Crystal & Space group & System & Functional & Remark & Result \\
\hline
YBrClI & P$\bar{1}$, No. 2 & ε_[010] = -1%, uniaxial & rVV10 & doubtful & mean electron effective mass 1.24 m_e \\
A15 Cr$_{3}$Ge & - & (111) plane strained biaxially by -1.5% & MS-B86bl & doubtful: the average over energy may be far from the value at the Fermi level itself, and can even change the other way & density of states within about 0.2 eV of the Fermi level 0.709 states/eV per atom \\
In$_{2}$CdTe$_{2}$ & P2$_{1}$/m, No. 11 & - & PET-OMAD-S (machine-learned potential) & - & volume 29.2 Å³/atom \\
Rb4KNaAs2 & P-6m2 & - & r²SCAN+D4 & - & calculated smallest direct gap 0.391 eV \\
ScGe$_{3}$O$_{6}$H$_{3}$ & R3m, No. 160 & - & BLYP & doubtful & hole mass (harmonic mean over directions) 4.164 m_e \\
TaPtSe4 & P2/m & - & r²SCAN+D3(BJ) & - & volume 22.7 Å³/atom \\
BeAg2GeSe4 & #39 & - & r2SCAN & - & formation energy -0.33 eV/atom \\
Sr$_{4}$PbS$_{5}$ & I4/m, No. 87 & - & PBEsol & doubtful & mean electron effective mass 0.45 m_e \\